Simulation summary

1. theta-aluminium oxide, missing Al atom (VAl), charge -1, spin 1, on the Al site with 4 O at a mean 1.77 Å, about C2h symmetry, nucleus: Al with 4 O at 1.73 to 1.80 Å, 3.2 Å from the atom with the most spin, mean of 2 alike: DD-PBE0 on HSE06 geometries (remark: the isotropic part lacks core polarization) a<sub>iso</sub>(²⁷Al) -0.20 MHz, ²⁷Al dipolar hyperfine coupling b (A<sub>∥</sub> = a<sub>iso</sub> + 2b) 0.30 MHz